Computed values

hybrid DFT (HSE06) gives neutral Pt on the Mg site in MgPt2 (No. 141) (24-atom simulation cell) a density of states within about 0.4 eV of the Fermi energy of 0.385 states/eV per atom. v2-sregTM gives Fe2Co3Ir7 (Cmmm) a theoretical bandgap energy of 0.00 eV.